First-principles data

SnGe$_{2}$(100) surface [I$\bar{4}$m2, tetragonal], 6.3 Å film, hydrogen-capped / r²SCAN / theoretical lowest direct bandgap: 1.020 eV